First-principles data

crystal  space group  case  method  remark  site energy at 0.9 Å from the fault center toward the anion face (cubic stacking) [eV]  E_seg (hexagonal stacking, 1.6 Å from the fault midplane toward the cation face) [eV]  site energy at 3.5 Å from the fault center toward the anion face (cubic stacking) [eV]  site energy ΔE in a cubic stacking environment, 4.1 Å from the centre of the planar defect towards the cation-terminated face [eV]  E_seg (hexagonal stacking, 14.2 Å from the fault midplane toward the cation face) [eV]
silicon carbide  No. 186  V substituting for Si at the (0001) triple Shockley-type stacking fault, (5,3) in Zhdanov notation,, 4H polytype, Zhdanov notation read towards the Si face, charge state +1, referenced to its bulk cubic site on the lower-energy side of the polar fault  r²SCAN (VASP)  not checked against measurements; uncertain by about 0.01 eV from the potential step across the fault  0.141  0.189  0.082  0.196  0.266